DFT results

Q: What does r²SCAN give for Mg5BeNiS8 in Immm?
A: The hole effective mass (harmonic mean over directions) is 0.797 mₑ.

Q: What does GGA-PBEsol give for ZrO2 in Pnma (in the TiO2 lattice) (remark: doubtful)?
A: The hole effective mass (harmonic mean over directions) is 2.158 mₑ.

Q: What does GGA-PBEsol give for chalcopyrite AgGaSe2 in I-42d (+2.25% shear strain between [110] and [001]) (remark: doubtful: the gap is so narrow that the bands may be inverted)?
A: The hole effective mass (harmonic mean over directions) is 0.085 mₑ.

Q: What does HLE17 give for GaSiO3 in P-31m (shear strain of +1.5% between the [1-100] and [0001] directions)?
A: The hole effective mass (harmonic mean over directions) is 0.662 mₑ.

Q: What does GGA-PBEsol give for n = 2 Ruddlesden–Popper Sr3Ti2O7 ((110) plane strained biaxially by -4.5%)?
A: The hole effective mass (harmonic mean over directions) is 1.369 mₑ, the E_strain is 57.38 meV per atom and the direction-averaged in-plane stress σip (positive for tension) is -16.99 GPa.

Q: What does AM05 give for MgPbS2 in Pmc21?
A: The hole effective mass (harmonic mean over directions) is 1.170 mₑ.

Q: What does GGA-PBEsol give for GeTiO3 in I4/m?
A: The hole effective mass (harmonic mean over directions) is 1.051 mₑ.

Task: estimate the r²SCAN result for ordered Sr5N2Se0.5S1.5 in P1.
Answer: hole effective mass (harmonic mean over directions) 2.139 mₑ

Task: estimate the GLLB-SC result for hexagonal LiO in P63/mmc (remark: doubtful).
Answer: hole effective mass (harmonic mean over directions) 3.446 mₑ

Q: What does vdW-DF-C09 give for ordered BaAl1.5Ga0.5Se4 in Pm?
A: The hole effective mass (harmonic mean over directions) is 0.814 mₑ.

Task: estimate the AM05 result for CsLuCl2Br2 in R3m (P = 1.5 GPa).
Answer: hole effective mass (harmonic mean over directions) 1.683 mₑ

Q: What does LDA give for HgGaF5 in Immm?
A: The hole effective mass (harmonic mean over directions) is 1.534 mₑ.

Task: estimate the r²SCAN+D3(BJ) result for S in Cmme.
Answer: hole effective mass (harmonic mean over directions) 0.597 mₑ

Task: estimate the r²SCAN result for BaPtS3 in P63/mmc.
Answer: hole effective mass (harmonic mean over directions) 0.790 mₑ

Task: estimate the TASK result for CsRbNaAs in P63mc (P = 1 GPa) (remark: doubtful).
Answer: hole effective mass (harmonic mean over directions) 1.663 mₑ

Task: estimate the r²SCAN+D3(BJ) result for C3I3P3 in R-3c (P = 3 GPa).
Answer: hole effective mass (harmonic mean over directions) 0.936 mₑ

Q: What does r²SCAN give for HfGeN2O in Cc ((001) plane strained biaxially by -0.5%) (remark: doubtful)?
A: The hole effective mass (harmonic mean over directions) is 3.079 mₑ.

Q: What does WC give for ordered Pb3Zn2SeTe0.5S3.5 in Pm?
A: The hole effective mass (harmonic mean over directions) is 0.580 mₑ.

Task: estimate the r²SCAN+D3(BJ) result for C9H4Cl3IO in P-1 (at 6 GPa).
Answer: hole effective mass (harmonic mean over directions) 1.979 mₑ

Task: estimate the GGA-PBEsol result for Mg3MoO6 in C2/m (remark: doubtful).
Answer: hole effective mass (harmonic mean over directions) 2.831 mₑ

Task: estimate the GGA-PBEsol result for ordered In0.25Al0.75Sb0.25As0.75 in P3m1 ((0001) plane strained biaxially by -2%).
Answer: hole effective mass (harmonic mean over directions) 0.203 mₑ, E_strain 8.975 meV per atom and direction-averaged in-plane stress σip (positive for tension) -2.857 GPa

Task: estimate the r²SCAN result for Ca8Te3SeCl8 in C2/m.
Answer: hole effective mass (harmonic mean over directions) 0.750 mₑ

Task: estimate the r²SCAN+D3(BJ) result for Bi2Te3 in P-3m1 ((0001) plane strained biaxially by +2%).
Answer: hole effective mass (harmonic mean over directions) 0.291 mₑ, E_strain 5.766 meV per atom and direction-averaged in-plane stress σip (positive for tension) 1.280 GPa
As measured, unstrained Bi2Te3 (R-3m) has a hole mass of 0.21 m_e (300 K).

Q: What does GGA-PBEsol give for Hg2Zn5S7 in I-4m2 ((001) plane strained biaxially by -1%)?
A: The hole effective mass (harmonic mean over directions) is 0.335 mₑ, the E_strain is 0.993 meV per atom and the direction-averaged in-plane stress σip (positive for tension) is -0.771 GPa.